Calculations on Fe on Al's site in α-Al2O3 [R-3c] (charge -2, spin 3/2, about C3 symmetry, nucleus: Al with 6 O at 1.80 to 2.09 Å, 2.76 Å from the atom with the most spin, mean of 3 alike) with r²SCAN on HSE06 geometries yield an aluminum-27 nuclear quadrupole coupling eQV_zz/h of -3.05 MHz and a spin-up minus spin-down electron count in the atom's Voronoi cell of 0.000 electrons.
With PBEsol on HSE06 geometries, we obtain for substitutional carbon on the nitrogen site neighboring a nitrogen-site vacancy in aluminum nitride (AlN) (charge +3, spin 1/2, about Cs symmetry, nucleus: Al with 4 N at 1.88 to 1.92 Å, 4.82 Å from the atom with the most spin, mean of 2 alike) an aluminum-27 nuclear quadrupole coupling eQV_zz/h of 2.43 MHz and a spin-up minus spin-down electron count in the atom's Voronoi cell of 0.007 electrons.